DFT-r2SCAN run on CO2 (I-42d) finished: shear modulus = 137 GPa, Young's modulus = 321 GPa; vs lab value: CO2 (solid, Pa-3): Young's modulus = 13.12 GPa (80 K)
TASK run on orthorhombic Be2N3P (Cmc2_1) finished: calculated band gap = 6.2 eV
DFT-r2SCAN run on monoclinic Al24Ge4O48SnTc (Cm) (remark: the magnetic order is undecided) finished: net magnetic moment = 0.0 μB/atom
DFT-r2SCAN run on (201)-oriented orthorhombic Gd-Ni-Al compound GdNi4Al surface (Cmmm) finished: work function = 4.0 eV
DFT-r2SCAN run on (301)-oriented tetragonal palladium telluride Pd8Te surface (I4/mmm) (remark: on (301), next to Pd) finished: barrier to splitting gaseous CH4 in r2SCAN = 0.67 eV, barrier to splitting adsorbed CH4 in r2SCAN = 0.78 eV, transition-state energy for splitting CH4 in r2SCAN = 0.67 eV, energy of CH4's fragments side by side in r2SCAN = 0.23 eV
DFT-HSE06 run on cubic O8SiSn6 (F-43m) finished: calculated band gap = 2.2 eV
DFT-r2SCAN run on Li3AlGeO5 (Pna21) finished: net magnetic moment = 0.0 μB/atom
DFT-r2SCAN run on orthorhombic tantalum tungsten molybdenum nitride TaW3Mo16N10 (Imm2) finished: shear modulus = 97 GPa, Young's modulus = 263 GPa
r2SCAN+rVV10 run on Mg3ZnN2F2 (Imm2), (001) surface finished: surface energy = 1.0 J/m2
DFT-r2SCAN run on triclinic cesium titanium oxide Cs2Ti3O6 (P-1) finished: largest atomic moment = 0.22 μB, magnetisation = 0.00 T, size of the spin polarisation at Fermi level = 0.00 %
DFT-r2SCAN run on monoclinic lutetium zirconium oxide Lu2Zr2O7 (C2/m) finished: volume = 16 Å³/atom
the study of doping limits (r2SCAN, against HSE06's band edges) run on tetragonal calcium zinc aluminum telluride CaZn4Al10Te20 (I-4) finished: p-type doping limit above the valence-band top = 1.56 eV, n-type doping limit below the conduction-band bottom = 1.01 eV, lower doping limit = 1.01 eV